Simulation summary

am-Ga2O3, Ga atom (bonded to 5 O; 2.40 Å from the defect) at an O vacancy holding one H (charge +1; as H on metal; the missing O was bonded to 3 Ga; nearest metals Ga at 1.8 Å, Ga at 1.9 Å, Ga at 2.4 Å, Ga at 3.3 Å and Ga at 3.6 Å) by LAK on r2SCAN geometries (remark: such values missed their lab check; a learned potential made the glass) => C_Q(⁷¹Ga) 7.2 MHz
CoCp(CO)2 adsorbed on TiN(111), with a full layer of NH in the places of the next N, molecularly adsorbed at 1.08 per nm² by r2SCAN+rVV10 (remark: an idealized termination) => energy cost of deforming the surface to its adsorbed geometry 0.04 eV, ΔE_def of the adsorbate 0.00 eV, interaction energy of the deformed adsorbate and surface -0.66 eV, non-local van der Waals contribution to the adsorption energy -0.45 eV
amorphous In-Ga-Zn-O (In:Ga:Zn = 1:4:1), Ga atom (bonded to 4 O; 3.70 Å from the defect) at an O vacancy (charge 0; the missing O was bonded to 3 Ga; nearest metals Ga at 1.5 Å, Ga at 1.7 Å, Ga at 2.3 Å, Ga at 3.1 Å and Zn at 3.1 Å) by r2SCAN meta-GGA (remark: such values missed their lab check; a learned potential made the glass; the sign means little, as η is near 1) => C_Q(⁷¹Ga) -27.5 MHz, electric field gradient asymmetry parameter 0.92
the reaction CH2C(O)CHCHCHCH* → CH2C(O)CHCCHCH* + H* on Rh(111) by r2SCAN+rVV10//rev-vdW-DF2 (remark: not checked against measurements; the slab's lower magnetic state isn't used) => ΔrE for separately adsorbed species -0.19 eV